According to BEEF-vdW on rescaled rev-vdW-DF2 geometries, the Cu_Si defect 2.1 Å beneath the Sc-terminated (010) surface of ScSi (axes c < a < b) (remark: the same calculation in rev-vdW-DF2 missed its lab check on pure metals; run without spin, though it may be magnetic; reference state: run without spin, though it may be magnetic) has a segregation energy E_seg with respect to the same type of site at a depth of 5.4 Å (negative if this site is favoured) of -0.20 eV.